Simulation summary

crystal	space group	method	result
CoF4FrO2Ta	C2	r²SCAN+U	mean Fr Bader volume 41.6 Å3; mean Co Bader volume 9.2 Å3; mean Ta Bader volume 9.1 Å3; mean O Bader volume 15.7 Å3; mean F Bader volume 14.5 Å3
Ga7La2Ni	P-4m2	r²SCAN	mean La Bader volume 22.7 Å3; mean Ni Bader volume 16.8 Å3; mean Ga Bader volume 18.8 Å3